A substitutional C atom adjacent to a substitutional N atom in diamond-cubic Ge (experimental lattice constants, q = -3) was studied in r2SCAN (remark: such values missed their lab check; one k-point can split like atoms by about 0.3 eV), where its initial-state Ge 2p binding-energy shift from the perfect crystal (one atom 4.5 Å from the defect's centre, the lower in value of 2 sorts there) equals -0.75 eV, its initial-state Ge 2p binding-energy shift from the perfect crystal (mean over 2 atoms 4.5 Å from the defect's centre, the higher in value of 2 sorts there) equals -0.40 eV and its initial-state Ge 2p binding-energy shift from the perfect crystal (one atom 5.4 Å from the defect's centre) equals -0.71 eV.

A Si interstitial in zinc blende Si0.5Ge0.5 (space group F-43m) (ordered alloy phase, net charge 0) was studied in r2SCAN (remark: such values missed their lab check; one k-point can split like atoms by about 0.3 eV), where its initial-state Ge 2p binding-energy shift from the perfect crystal (mean over 2 atoms 6.4 Å from the defect's centre) equals -0.17 eV.